Relaxed structures from a DFT study of Ru(EtCp)2 adsorbed on Ru(10-15) precovered with 5.9 CO per nm²

They can include metastable forms and reference structures, such as a clean host or a free molecule. Learned potentials proposed many of the starting structures, and made any amorphous part.

A slab (C24H18O10Ru101), relaxed in rev-vdW-DF2 with the first 50 atoms held:
153
Lattice="14.2115 0 0 -6.4626 11.9131 0 0 0 27.5" pbc="T T F"
Ru 7.378 0.919 6
Ru 6.086 3.301 6
Ru 4.793 5.684 6
Ru 3.501 8.067 6
Ru 2.208 10.449 6
Ru 0.273 0.148 6.134
Ru -1.02 2.53 6.134
Ru -2.312 4.913 6.134
Ru -3.605 7.296 6.134
Ru -4.897 9.678 6.134
Ru 4.793 1.058 6.803
Ru 3.501 3.441 6.803
Ru 2.208 5.824 6.803
Ru 0.916 8.206 6.803
Ru -0.377 10.589 6.803
Ru 11.899 0.287 6.937
Ru 10.607 2.67 6.937
Ru 9.314 5.053 6.937
Ru 8.022 7.435 6.937
Ru 6.729 9.818 6.937
Ru 2.208 1.198 7.607
Ru 0.916 3.581 7.607
Ru -0.377 5.963 7.607
Ru -1.669 8.346 7.607
Ru -2.962 10.729 7.607
Ru 9.314 0.427 7.741
Ru 8.022 2.81 7.741
Ru 6.729 5.192 7.741
Ru 5.437 7.575 7.741
Ru 4.144 9.957 7.741
Ru -0.377 1.338 8.41
Ru -1.669 3.72 8.41
Ru -2.962 6.103 8.41
Ru -4.254 8.485 8.41
Ru -5.547 10.868 8.41
Ru 6.729 0.567 8.544
Ru 5.437 2.949 8.544
Ru 4.144 5.332 8.544
Ru 2.852 7.714 8.544
Ru 1.559 10.097 8.544
Ru 11.25 1.477 9.214
Ru 9.957 3.86 9.214
Ru 8.665 6.242 9.214
Ru 7.372 8.625 9.214
Ru 6.08 11.008 9.214
Ru 4.144 0.706 9.348
Ru 2.852 3.089 9.348
Ru 1.559 5.471 9.348
Ru 0.267 7.854 9.348
Ru -1.026 10.237 9.348
Ru 8.673 1.632 10.028
Ru 7.385 3.999 10.022
Ru 6.078 6.374 9.999
Ru 4.775 8.756 9.986
Ru 3.484 11.15 10.01
Ru 1.567 0.84 10.133
Ru 0.259 3.219 10.14
Ru -1.021 5.606 10.13
Ru -2.329 7.991 10.124
Ru -3.612 10.373 10.146
Ru 6.078 1.755 10.767
Ru 4.782 4.136 10.771
Ru 3.493 6.522 10.779
Ru 2.198 8.904 10.774
Ru 0.9 11.282 10.769
Ru 13.176 0.959 10.921
Ru 10.568 5.745 10.943
Ru 9.295 8.15 10.948
Ru 8.021 10.525 10.925
Ru 11.88 3.368 10.959
Ru 3.458 1.87 11.626
Ru 2.155 4.258 11.586
Ru 0.897 6.657 11.634
Ru -0.423 9.018 11.586
Ru -1.718 11.408 11.622
Ru 10.571 1.093 11.708
Ru 7.976 5.895 11.706
Ru 6.721 8.259 11.682
Ru 5.415 10.656 11.669
Ru 9.252 3.476 11.837
Ru 0.874 2.018 12.348
Ru -0.344 4.398 12.344
Ru -1.689 6.776 12.43
Ru -2.996 9.165 12.354
Ru -4.218 11.582 12.4
Ru 7.993 1.204 12.476
Ru 6.667 3.655 12.478
Ru 5.398 5.985 12.464
Ru 4.153 8.426 12.512
Ru 2.765 10.79 12.468
Ru 12.596 2.171 13.189
Ru 11.263 4.528 13.17
Ru 9.941 6.965 13.158
Ru 7.25 11.708 13.196
Ru 5.49 1.439 13.332
Ru 4.16 3.777 13.31
Ru 2.86 6.202 13.343
Ru 1.605 8.563 13.341
Ru 8.583 9.349 13.271
C 6.398 9.649 13.334
Ru 0.251 10.942 13.34
C 9.517 3.61 13.845
O 5.525 9.165 14.122
C -1.044 6.549 14.2
C 12.18 0.547 14.362
H 6.379 6.385 14.528
C 5.418 3.009 14.711
C 12.283 3.381 14.71
C 6.427 0.359 14.846
C 3.216 4.841 14.802
C 2.733 7.637 14.808
C 0.55 9.546 14.798
Ru -4.841 11.433 14.85
H 1.386 2.528 14.882
O 9.085 3.372 14.922
C -3.75 7.872 15.142
C 8.281 7.059 15.21
C -4.677 9.032 15.175
O 11.509 0.192 15.265
H 7.39 5.119 15.282
O -0.693 6.437 15.302
C 9.666 6.686 15.306
C 8.195 8.503 15.263
C 7.097 6.173 15.366
H -2.699 7.963 15.407
H 3.794 1.434 15.485
C 1.557 1.645 15.498
H 10.016 5.711 15.646
H 7.338 9.023 15.688
C 2.828 1.096 15.845
O 5.814 3.234 15.803
O -1.873 3.681 15.848
H -4.316 9.884 15.827
O 2.938 4.632 15.931
O 3.084 7.84 15.913
O 0.172 9.322 15.893
O 6.593 0.478 16.007
C 0.553 0.923 16.237
H -0.513 1.126 16.242
C 6.349 6.418 16.686
H 5.935 7.435 16.734
H -2.034 10.806 16.698
C 2.628 0.047 16.799
H 5.516 5.708 16.774
C -5.253 11.872 17.043
H 7.021 6.265 17.544
C -2.733 11.184 17.463
H -5.746 11.166 17.708
H -3.762 9.281 17.846
H 4.327 0 18.04
C -3.189 10.054 18.382
H -2.315 9.559 18.826
H -3.816 10.429 19.204

A slab (C24H18O10Ru101), relaxed in rev-vdW-DF2 with the first 50 atoms held:
153
Lattice="14.2115 0 0 -6.4626 11.9131 0 0 0 27.5" pbc="T T F"
Ru 7.378 0.919 6
Ru 6.086 3.301 6
Ru 4.793 5.684 6
Ru 3.501 8.067 6
Ru 2.208 10.449 6
Ru 0.273 0.148 6.134
Ru -1.02 2.53 6.134
Ru -2.312 4.913 6.134
Ru -3.605 7.296 6.134
Ru -4.897 9.678 6.134
Ru 4.793 1.058 6.803
Ru 3.501 3.441 6.803
Ru 2.208 5.824 6.803
Ru 0.916 8.206 6.803
Ru -0.377 10.589 6.803
Ru 11.899 0.287 6.937
Ru 10.607 2.67 6.937
Ru 9.314 5.053 6.937
Ru 8.022 7.435 6.937
Ru 6.729 9.818 6.937
Ru 2.208 1.198 7.607
Ru 0.916 3.581 7.607
Ru -0.377 5.963 7.607
Ru -1.669 8.346 7.607
Ru -2.962 10.729 7.607
Ru 9.314 0.427 7.741
Ru 8.022 2.81 7.741
Ru 6.729 5.192 7.741
Ru 5.437 7.575 7.741
Ru 4.144 9.957 7.741
Ru -0.377 1.338 8.41
Ru -1.669 3.72 8.41
Ru -2.962 6.103 8.41
Ru -4.254 8.485 8.41
Ru -5.547 10.868 8.41
Ru 6.729 0.567 8.544
Ru 5.437 2.949 8.544
Ru 4.144 5.332 8.544
Ru 2.852 7.714 8.544
Ru 1.559 10.097 8.544
Ru 11.25 1.477 9.214
Ru 9.957 3.86 9.214
Ru 8.665 6.242 9.214
Ru 7.372 8.625 9.214
Ru 6.08 11.008 9.214
Ru 4.144 0.706 9.348
Ru 2.852 3.089 9.348
Ru 1.559 5.471 9.348
Ru 0.267 7.854 9.348
Ru -1.026 10.237 9.348
Ru 8.67 1.605 9.995
Ru 7.383 4 10.013
Ru 6.087 6.381 10.016
Ru 4.792 8.765 10.001
Ru 3.485 11.153 9.996
Ru 1.569 0.845 10.13
Ru 0.265 3.214 10.099
Ru -1.021 5.623 10.135
Ru -2.331 8 10.11
Ru -3.615 10.387 10.149
Ru 6.07 1.773 10.778
Ru 4.791 4.143 10.766
Ru 3.497 6.519 10.771
Ru 2.208 8.89 10.752
Ru 0.889 11.263 10.783
Ru 13.17 0.981 10.925
Ru 11.892 3.359 10.914
Ru 9.302 8.129 10.944
Ru 7.997 10.513 10.924
Ru 10.586 5.759 10.951
Ru 3.48 1.874 11.645
Ru 2.159 4.262 11.582
Ru 0.917 6.648 11.615
Ru -0.424 9.029 11.602
Ru -1.701 11.402 11.63
Ru 10.595 1.112 11.691
Ru 9.29 3.493 11.712
Ru 7.985 5.872 11.716
Ru 6.686 8.254 11.717
Ru 5.405 10.629 11.701
Ru 0.896 2.054 12.319
Ru -2.985 9.176 12.344
Ru -0.344 4.407 12.373
Ru -1.673 6.784 12.381
Ru -4.307 11.538 12.403
Ru 6.714 3.654 12.467
Ru 5.386 6.007 12.472
Ru 4.171 8.375 12.465
Ru 8.013 1.279 12.579
Ru 2.845 10.744 12.558
Ru 12.588 2.144 13.14
Ru 11.35 4.527 13.146
Ru 9.959 6.917 13.21
Ru 8.69 9.342 13.192
Ru 7.373 11.71 13.181
Ru 5.485 1.395 13.258
Ru 4.166 3.772 13.344
Ru 1.569 8.476 13.316
Ru 0.223 10.956 13.289
Ru 2.862 6.176 13.357
C -1.174 5.542 14.013
C 8.36 1.534 14.417
C 3.278 10.694 14.408
C 0.251 9.297 14.544
C 12.439 0.961 14.653
C 7.182 10.403 14.682
C 5.209 2.892 14.756
C 11.213 3.505 14.757
C 3.107 4.728 14.798
C 2.426 7.498 14.893
H 3.261 1.473 15.003
H 7.179 5.209 15.013
C 8.381 7.641 14.988
H 7.304 7.798 15.027
H 8.657 4.234 15.053
O -0.761 5.724 15.116
C 9.404 8.686 15.115
Ru -5.022 11.032 15.124
C 8.969 6.347 15.178
C -3.543 7.918 15.157
H 0.647 1.99 15.305
H -2.555 8.367 15.272
O 6.382 9.827 15.349
C 10.378 6.541 15.38
C 8.173 5.118 15.489
O -0.363 9.126 15.545
O 3.483 10.669 15.544
O 8.543 1.665 15.554
O 12.061 0.652 15.718
C 2.599 0.95 15.686
H -3.129 5.802 15.744
C 1.201 1.21 15.823
O 5.56 2.781 15.883
O 11.021 3.258 15.881
O 2.722 4.5 15.889
H -5.034 9.407 16.011
H -1.567 11.153 15.969
O 2.588 7.606 16.052
C -3.488 11.829 16.601
C 0.682 0.321 16.823
C -2.093 11.386 16.908
C 8.017 4.934 17.006
H 13.86 0.256 17.15
H 7.414 4.041 17.213
H 4.897 0.352 17.324
C -4.696 11.442 17.29
H 8.999 4.806 17.484
H 7.516 5.803 17.46
H -2.518 9.325 17.509
C -1.999 10.219 17.887
H -0.951 9.94 18.047
H -4.766 10.669 18.053
H -2.432 10.482 18.863

A slab (C24H18O10Ru101), relaxed in rev-vdW-DF2 with the first 50 atoms held:
153
Lattice="14.2115 0 0 -6.4626 11.9131 0 0 0 27.5" pbc="T T F"
Ru 7.378 0.919 6
Ru 6.086 3.301 6
Ru 4.793 5.684 6
Ru 3.501 8.067 6
Ru 2.208 10.449 6
Ru 0.273 0.148 6.134
Ru -1.02 2.53 6.134
Ru -2.312 4.913 6.134
Ru -3.605 7.296 6.134
Ru -4.897 9.678 6.134
Ru 4.793 1.058 6.803
Ru 3.501 3.441 6.803
Ru 2.208 5.824 6.803
Ru 0.916 8.206 6.803
Ru -0.377 10.589 6.803
Ru 11.899 0.287 6.937
Ru 10.607 2.67 6.937
Ru 9.314 5.053 6.937
Ru 8.022 7.435 6.937
Ru 6.729 9.818 6.937
Ru 2.208 1.198 7.607
Ru 0.916 3.581 7.607
Ru -0.377 5.963 7.607
Ru -1.669 8.346 7.607
Ru -2.962 10.729 7.607
Ru 9.314 0.427 7.741
Ru 8.022 2.81 7.741
Ru 6.729 5.192 7.741
Ru 5.437 7.575 7.741
Ru 4.144 9.957 7.741
Ru -0.377 1.338 8.41
Ru -1.669 3.72 8.41
Ru -2.962 6.103 8.41
Ru -4.254 8.485 8.41
Ru -5.547 10.868 8.41
Ru 6.729 0.567 8.544
Ru 5.437 2.949 8.544
Ru 4.144 5.332 8.544
Ru 2.852 7.714 8.544
Ru 1.559 10.097 8.544
Ru 11.25 1.477 9.214
Ru 9.957 3.86 9.214
Ru 8.665 6.242 9.214
Ru 7.372 8.625 9.214
Ru 6.08 11.008 9.214
Ru 4.144 0.706 9.348
Ru 2.852 3.089 9.348
Ru 1.559 5.471 9.348
Ru 0.267 7.854 9.348
Ru -1.026 10.237 9.348
Ru 8.673 1.632 10.028
Ru 7.385 3.999 10.022
Ru 6.078 6.374 9.999
Ru 4.774 8.756 9.986
Ru 3.484 11.15 10.01
Ru 1.567 0.84 10.131
Ru 0.259 3.219 10.139
Ru -1.021 5.606 10.13
Ru -2.329 7.991 10.125
Ru -3.611 10.373 10.148
Ru 6.079 1.756 10.767
Ru 4.782 4.136 10.771
Ru 3.493 6.522 10.779
Ru 2.198 8.904 10.774
Ru 0.9 11.282 10.77
Ru 13.176 0.959 10.921
Ru 10.568 5.745 10.944
Ru 9.295 8.148 10.948
Ru 8.021 10.524 10.924
Ru 11.88 3.367 10.96
Ru 3.458 1.869 11.626
Ru 2.155 4.258 11.586
Ru 0.897 6.656 11.634
Ru -0.423 9.018 11.586
Ru -1.718 11.408 11.623
Ru 10.572 1.092 11.708
Ru 7.976 5.894 11.706
Ru 6.721 8.26 11.681
Ru 5.417 10.657 11.669
Ru 9.252 3.476 11.837
Ru 0.875 2.019 12.345
Ru -0.345 4.398 12.345
Ru -1.689 6.778 12.431
Ru -2.998 9.165 12.356
Ru -4.219 11.58 12.398
Ru 7.994 1.204 12.476
Ru 6.668 3.654 12.477
Ru 5.398 5.984 12.463
Ru 4.153 8.426 12.512
Ru 2.766 10.79 12.467
Ru 12.601 2.169 13.19
Ru 11.263 4.528 13.17
Ru 9.939 6.962 13.16
Ru 7.255 11.706 13.197
Ru 5.492 1.439 13.331
Ru 4.16 3.777 13.31
Ru 2.86 6.202 13.342
Ru 1.606 8.562 13.341
Ru 8.582 9.347 13.27
C 6.397 9.652 13.334
Ru 0.252 10.943 13.338
C 9.524 3.595 13.844
O 5.521 9.171 14.121
C -1.044 6.563 14.201
C 12.201 0.551 14.378
H 6.375 6.347 14.516
C 5.407 3.004 14.715
C 12.297 3.391 14.705
C 6.444 0.364 14.842
H 1.465 2.496 14.848
C 3.213 4.84 14.801
C 2.737 7.64 14.806
C 0.558 9.549 14.799
O 9.097 3.348 14.921
Ru -4.83 11.398 14.858
C 8.279 7.022 15.194
C -3.761 7.858 15.152
C 8.178 8.466 15.246
C -4.699 9.008 15.181
O 11.539 0.201 15.289
H 7.393 5.079 15.258
C 7.099 6.131 15.35
O -0.693 6.457 15.304
C 9.666 6.664 15.307
H -2.712 7.956 15.419
H 3.852 1.355 15.451
C 1.62 1.619 15.477
H 10.024 5.689 15.643
H 7.311 8.975 15.665
C 2.881 1.045 15.823
O 5.796 3.222 15.811
O -1.852 3.696 15.841
O 2.93 4.632 15.928
O 3.091 7.841 15.91
O 0.185 9.329 15.896
H -4.37 9.851 15.864
O 6.62 0.486 16.002
C 0.605 0.929 16.231
H -0.456 1.156 16.238
C 6.354 6.369 16.674
H 5.946 7.388 16.73
H -2.018 10.743 16.689
C 2.665 0.013 16.791
H 5.519 5.663 16.758
C -5.217 11.873 17.044
H 7.029 6.205 17.528
C -2.707 11.136 17.455
H -5.722 11.185 17.721
H -3.767 9.254 17.852
H -2.096 11.859 18.026
C -3.176 10.018 18.382
H -2.309 9.509 18.822
H -3.792 10.407 19.206

A slab (C24H18O10Ru101), relaxed in rev-vdW-DF2 with the first 50 atoms held:
153
Lattice="14.2115 0 0 -6.4626 11.9131 0 0 0 27.5" pbc="T T F"
Ru 7.378 0.919 6
Ru 6.086 3.301 6
Ru 4.793 5.684 6
Ru 3.501 8.067 6
Ru 2.208 10.449 6
Ru 0.273 0.148 6.134
Ru -1.02 2.53 6.134
Ru -2.312 4.913 6.134
Ru -3.605 7.296 6.134
Ru -4.897 9.678 6.134
Ru 4.793 1.058 6.803
Ru 3.501 3.441 6.803
Ru 2.208 5.824 6.803
Ru 0.916 8.206 6.803
Ru -0.377 10.589 6.803
Ru 11.899 0.287 6.937
Ru 10.607 2.67 6.937
Ru 9.314 5.053 6.937
Ru 8.022 7.435 6.937
Ru 6.729 9.818 6.937
Ru 2.208 1.198 7.607
Ru 0.916 3.581 7.607
Ru -0.377 5.963 7.607
Ru -1.669 8.346 7.607
Ru -2.962 10.729 7.607
Ru 9.314 0.427 7.741
Ru 8.022 2.81 7.741
Ru 6.729 5.192 7.741
Ru 5.437 7.575 7.741
Ru 4.144 9.957 7.741
Ru -0.377 1.338 8.41
Ru -1.669 3.72 8.41
Ru -2.962 6.103 8.41
Ru -4.254 8.485 8.41
Ru -5.547 10.868 8.41
Ru 6.729 0.567 8.544
Ru 5.437 2.949 8.544
Ru 4.144 5.332 8.544
Ru 2.852 7.714 8.544
Ru 1.559 10.097 8.544
Ru 11.25 1.477 9.214
Ru 9.957 3.86 9.214
Ru 8.665 6.242 9.214
Ru 7.372 8.625 9.214
Ru 6.08 11.008 9.214
Ru 4.144 0.706 9.348
Ru 2.852 3.089 9.348
Ru 1.559 5.471 9.348
Ru 0.267 7.854 9.348
Ru -1.026 10.237 9.348
Ru 8.671 1.63 10.016
Ru 7.388 4.003 10.026
Ru 6.075 6.372 10
Ru 4.775 8.755 9.987
Ru 3.486 11.149 10.006
Ru 1.572 0.839 10.126
Ru 0.254 3.221 10.14
Ru -1.024 5.608 10.129
Ru -2.333 7.997 10.125
Ru -3.61 10.379 10.157
Ru 6.08 1.762 10.77
Ru 4.781 4.136 10.763
Ru 3.491 6.521 10.771
Ru 2.197 8.905 10.776
Ru 0.9 11.287 10.774
Ru 13.193 0.962 10.912
Ru 9.304 8.131 10.933
Ru 8.018 10.515 10.914
Ru 11.887 3.366 10.953
Ru 10.585 5.741 10.961
Ru 3.462 1.866 11.623
Ru 2.15 4.255 11.589
Ru 0.896 6.652 11.631
Ru -0.421 9.023 11.587
Ru -1.722 11.414 11.631
Ru 10.572 1.086 11.702
Ru 7.976 5.888 11.713
Ru 6.712 8.257 11.682
Ru 5.417 10.661 11.667
Ru 9.267 3.475 11.808
Ru 0.912 2.015 12.322
Ru -0.367 4.394 12.417
Ru -1.684 6.816 12.439
Ru -2.996 9.18 12.361
Ru -4.275 11.555 12.394
Ru 8.002 1.213 12.479
Ru 6.677 3.67 12.473
Ru 5.386 5.979 12.457
Ru 4.158 8.425 12.517
Ru 2.782 10.791 12.457
Ru 12.618 2.106 13.152
Ru 11.27 4.533 13.173
Ru 9.936 6.939 13.188
Ru 8.587 9.315 13.221
Ru 7.278 11.677 13.194
Ru 5.508 1.452 13.332
Ru 4.149 3.781 13.316
Ru 2.859 6.205 13.324
Ru 1.617 8.571 13.344
Ru 0.27 10.956 13.334
C 6.39 9.699 13.352
C 9.864 3.23 13.811
O 5.514 9.216 14.135
C -1.047 6.896 14.218
C -1.205 3.724 14.311
C 12.3 0.686 14.519
H 7.9 4.527 14.728
C 6.657 0.473 14.78
H 1.817 2.207 14.766
O 9.495 2.691 14.804
C 5.215 2.924 14.796
C 3.125 4.799 14.778
C 2.779 7.649 14.788
C 0.772 9.681 14.847
Ru -4.878 11.124 14.931
C 8.15 7.863 15.022
C 8.667 6.516 15.11
H 4.067 0.736 15.189
C -3.754 7.975 15.205
H 7.095 8.078 15.195
C 9.236 8.819 15.197
C 10.089 6.604 15.343
O -0.738 6.926 15.336
C 1.909 1.344 15.426
O -0.919 4.009 15.434
C 7.778 5.354 15.449
H 6.727 5.68 15.359
H -2.758 8.374 15.378
O 11.746 0.318 15.488
C 3.106 0.6 15.68
H 10.735 5.794 15.685
O 6.984 0.659 15.898
O 5.468 3.064 15.941
O 2.758 4.6 15.88
O 3.161 7.834 15.885
H -5.185 9.557 16.046
O 0.562 9.559 16
C 0.887 0.83 16.291
H -0.134 1.19 16.364
H -1.944 10.236 16.548
C -3.604 11.568 16.724
H 9.08 4.442 16.947
C 8.057 4.837 16.866
H 7.362 4.026 17.115
C -4.99 11.717 17.089
C -2.561 10.688 17.343
H 7.934 5.643 17.606
H -3.768 8.916 17.808
H -5.521 11.133 17.838
H -1.862 11.355 17.881
C -3.083 9.621 18.302
H -2.245 9.036 18.704
H -3.615 10.071 19.153

A slab (C24H18O10Ru101), relaxed in rev-vdW-DF2 with the first 50 atoms held:
153
Lattice="14.2115 0 0 -6.4626 11.9131 0 0 0 27.5" pbc="T T F"
Ru 7.378 0.919 6
Ru 6.086 3.301 6
Ru 4.793 5.684 6
Ru 3.501 8.067 6
Ru 2.208 10.449 6
Ru 0.273 0.148 6.134
Ru -1.02 2.53 6.134
Ru -2.312 4.913 6.134
Ru -3.605 7.296 6.134
Ru -4.897 9.678 6.134
Ru 4.793 1.058 6.803
Ru 3.501 3.441 6.803
Ru 2.208 5.824 6.803
Ru 0.916 8.206 6.803
Ru -0.377 10.589 6.803
Ru 11.899 0.287 6.937
Ru 10.607 2.67 6.937
Ru 9.314 5.053 6.937
Ru 8.022 7.435 6.937
Ru 6.729 9.818 6.937
Ru 2.208 1.198 7.607
Ru 0.916 3.581 7.607
Ru -0.377 5.963 7.607
Ru -1.669 8.346 7.607
Ru -2.962 10.729 7.607
Ru 9.314 0.427 7.741
Ru 8.022 2.81 7.741
Ru 6.729 5.192 7.741
Ru 5.437 7.575 7.741
Ru 4.144 9.957 7.741
Ru -0.377 1.338 8.41
Ru -1.669 3.72 8.41
Ru -2.962 6.103 8.41
Ru -4.254 8.485 8.41
Ru -5.547 10.868 8.41
Ru 6.729 0.567 8.544
Ru 5.437 2.949 8.544
Ru 4.144 5.332 8.544
Ru 2.852 7.714 8.544
Ru 1.559 10.097 8.544
Ru 11.25 1.477 9.214
Ru 9.957 3.86 9.214
Ru 8.665 6.242 9.214
Ru 7.372 8.625 9.214
Ru 6.08 11.008 9.214
Ru 4.144 0.706 9.348
Ru 2.852 3.089 9.348
Ru 1.559 5.471 9.348
Ru 0.267 7.854 9.348
Ru -1.026 10.237 9.348
Ru 8.665 1.611 10.007
Ru 7.361 3.995 9.998
Ru 6.072 6.38 10.012
Ru 4.799 8.768 10.016
Ru 3.504 11.15 10.013
Ru 1.555 0.837 10.131
Ru -1.02 5.621 10.144
Ru -2.314 7.994 10.147
Ru -3.61 10.374 10.137
Ru 0.26 3.228 10.152
Ru 6.075 1.77 10.789
Ru 4.783 4.134 10.771
Ru 3.488 6.522 10.762
Ru 2.203 8.906 10.767
Ru 0.91 11.281 10.78
Ru 13.168 0.986 10.922
Ru 11.873 3.367 10.936
Ru 10.599 5.759 10.917
Ru 8.005 10.499 10.914
Ru 9.297 8.111 10.959
Ru 3.456 1.883 11.602
Ru 2.156 4.255 11.597
Ru 0.884 6.657 11.622
Ru -0.404 9.02 11.603
Ru -1.714 11.402 11.632
Ru 10.568 1.095 11.713
Ru 9.305 3.495 11.688
Ru 8.007 5.892 11.693
Ru 6.687 8.256 11.708
Ru 5.402 10.634 11.719
Ru -0.398 4.414 12.335
Ru -3.009 9.197 12.335
Ru -4.263 11.556 12.333
Ru 0.924 2.033 12.38
Ru -1.714 6.797 12.409
Ru 7.997 1.225 12.476
Ru 6.726 3.66 12.508
Ru 5.349 6.003 12.474
Ru 4.136 8.396 12.468
Ru 2.838 10.782 12.463
Ru 11.152 4.551 13.143
Ru 12.546 2.176 13.184
Ru 9.871 6.935 13.18
Ru 8.687 9.325 13.167
Ru 7.46 11.681 13.188
Ru 5.471 1.397 13.318
Ru 4.133 3.756 13.35
Ru 2.862 6.184 13.32
Ru 0.317 10.96 13.324
C 8.964 4.85 13.363
Ru 1.643 8.575 13.358
O 8.126 4.387 14.183
C -0.112 1.491 14.368
C 8.352 7.75 14.403
C 11.204 2.019 14.511
H -0.288 5.298 14.525
C 6.871 0.681 14.638
H -0.602 8.004 14.634
C 2.939 4.657 14.707
C -1.249 5.818 14.666
C -1.392 7.276 14.82
C 2.593 7.518 14.848
C 1.197 9.891 14.849
C 7.613 10.578 14.791
C 4.806 2.609 14.878
H -3.856 9.273 15.219
H -1.556 10.194 15.248
C -2.457 5.207 15.263
O 7.745 7.36 15.332
O 0.404 1.786 15.401
O 10.472 1.848 15.399
C -2.628 7.557 15.541
H 11.676 4.17 15.592
O 7.375 0.959 15.667
O 2.398 4.444 15.735
C -3.286 6.292 15.773
O 7.492 10.337 15.928
O 4.792 2.506 16.049
O 2.838 7.582 16
C -3.143 8.899 15.983
O 1.271 9.985 16.023
C -2.079 9.969 16.195
H 9.974 6.156 16.283
H -2.544 10.907 16.53
Ru -1.345 6.32 16.809
H -3.747 8.752 16.893
H -1.322 9.669 16.931
H 0.439 3.35 17.431
H 1.489 5.841 17.41
H 12.112 2.99 17.481
C 0.544 6.054 17.902
H 0.498 8.298 17.913
H 13.021 1.674 18.242
C 0.014 7.357 18.166
C -1.442 2.74 18.326
C -0.171 3.587 18.316
C -0.388 5.068 18.368
C -1.264 7.19 18.791
C -1.517 5.781 18.908
H -1.93 7.987 19.113
H 0.453 3.318 19.189
H 12.192 2.876 19.251
H -2.409 5.33 19.337

A slab (C24H18O10Ru101), relaxed in rev-vdW-DF2 with the first 50 atoms held:
153
Lattice="14.2115 0 0 -6.4626 11.9131 0 0 0 27.5" pbc="T T F"
Ru 7.378 0.919 6
Ru 6.086 3.301 6
Ru 4.793 5.684 6
Ru 3.501 8.067 6
Ru 2.208 10.449 6
Ru 0.273 0.148 6.134
Ru -1.02 2.53 6.134
Ru -2.312 4.913 6.134
Ru -3.605 7.296 6.134
Ru -4.897 9.678 6.134
Ru 4.793 1.058 6.803
Ru 3.501 3.441 6.803
Ru 2.208 5.824 6.803
Ru 0.916 8.206 6.803
Ru -0.377 10.589 6.803
Ru 11.899 0.287 6.937
Ru 10.607 2.67 6.937
Ru 9.314 5.053 6.937
Ru 8.022 7.435 6.937
Ru 6.729 9.818 6.937
Ru 2.208 1.198 7.607
Ru 0.916 3.581 7.607
Ru -0.377 5.963 7.607
Ru -1.669 8.346 7.607
Ru -2.962 10.729 7.607
Ru 9.314 0.427 7.741
Ru 8.022 2.81 7.741
Ru 6.729 5.192 7.741
Ru 5.437 7.575 7.741
Ru 4.144 9.957 7.741
Ru -0.377 1.338 8.41
Ru -1.669 3.72 8.41
Ru -2.962 6.103 8.41
Ru -4.254 8.485 8.41
Ru -5.547 10.868 8.41
Ru 6.729 0.567 8.544
Ru 5.437 2.949 8.544
Ru 4.144 5.332 8.544
Ru 2.852 7.714 8.544
Ru 1.559 10.097 8.544
Ru 11.25 1.477 9.214
Ru 9.957 3.86 9.214
Ru 8.665 6.242 9.214
Ru 7.372 8.625 9.214
Ru 6.08 11.008 9.214
Ru 4.144 0.706 9.348
Ru 2.852 3.089 9.348
Ru 1.559 5.471 9.348
Ru 0.267 7.854 9.348
Ru -1.026 10.237 9.348
Ru 8.683 1.616 10.027
Ru 7.36 3.99 9.976
Ru 6.08 6.383 10.001
Ru 4.788 8.765 9.996
Ru 3.507 11.163 10.022
Ru 1.565 0.854 10.121
Ru 0.272 3.226 10.125
Ru -1.022 5.613 10.111
Ru -2.306 7.993 10.127
Ru -3.599 10.394 10.117
Ru 6.074 1.763 10.79
Ru 4.791 4.138 10.774
Ru 3.479 6.512 10.787
Ru 2.167 8.892 10.8
Ru 0.898 11.293 10.785
Ru 13.179 0.965 10.929
Ru 11.873 3.387 10.935
Ru 10.583 5.74 10.915
Ru 9.294 8.123 10.908
Ru 7.998 10.514 10.922
Ru 3.476 1.867 11.634
Ru 2.185 4.265 11.609
Ru -0.385 9.039 11.62
Ru 9.316 3.498 11.714
Ru 7.978 5.921 11.707
Ru 0.914 6.691 11.661
Ru 6.72 8.234 11.732
Ru 5.412 10.607 11.716
Ru -1.704 11.431 11.69
Ru 10.56 1.137 11.921
Ru 0.884 2.034 12.335
Ru 5.37 6.064 12.441
Ru -3.058 9.164 12.358
Ru -4.344 11.555 12.439
Ru 7.959 1.253 12.465
Ru -0.382 4.378 12.468
Ru -1.673 6.786 12.476
Ru 4.116 8.391 12.506
Ru 2.827 10.767 12.485
Ru 6.731 3.677 12.617
Ru 12.63 2.25 13.124
Ru 9.95 6.973 13.141
Ru 8.643 9.286 13.078
C 8.447 4.616 13.214
Ru 11.256 4.552 13.175
Ru 7.261 11.673 13.152
Ru 4.169 3.806 13.335
Ru 2.925 6.221 13.292
Ru 1.742 8.584 13.328
Ru 5.446 1.496 13.391
Ru 0.33 10.97 13.39
C -0.087 7.271 13.489
C -1.466 10.219 13.538
C 10.584 0.038 13.944
O 9.193 5.01 14.198
Ru 6.209 9.242 14.157
C 0.088 4.214 14.299
C -2.576 6.479 14.276
O -2.251 9.695 14.33
H 3.276 11.249 14.289
C -4.474 11.805 14.315
C 10.416 1.382 14.447
C 5.479 11.467 14.379
H 8.237 1.452 14.487
C 5.926 3.372 14.514
H 6.819 6.288 14.615
O 0.346 7.505 14.621
C 3.532 4.924 14.819
C 12.644 0.742 14.936
H 9.048 2.987 14.93
C 11.69 1.845 14.973
C 9.131 1.899 15.011
C 5.037 0.889 15.135
C 6.66 7.248 15.107
C 0.842 10.559 15.156
H 5.299 10.678 15.16
H 8.774 8.047 15.3
O 0.338 4.126 15.43
C 7.696 8.195 15.441
O 1.93 0.015 15.474
O -2.409 6.417 15.456
O 6.269 3.594 15.635
H 13.46 0.682 15.661
H 11.754 2.66 15.7
H 4.486 7.202 15.666
C 5.444 7.713 15.685
O 3.371 5.077 15.982
O 4.83 0.6 16.237
C 7.099 9.233 16.226
O 1.106 10.323 16.267
C 5.707 8.915 16.409
C 8.982 1.495 16.489
H 9.097 0.413 16.634
H 3.78 9.813 16.699
H 7.633 10.077 16.659
H 7.986 1.791 16.849
H 9.736 2.015 17.1
C 4.695 9.604 17.283
H 5.451 11.662 17.298
H 4.378 8.855 18.03
C 5.183 10.86 18
H 6.062 10.648 18.625
H 4.393 11.249 18.656
